rev-vdW-DF2 predicts that Si₂SeCTe₅ in P3m1, no. 156 (under 2 GPa pressure) (remark: doubtful) has a density of states within about 0.2 eV of the Fermi level of 0.164 states/eV per atom.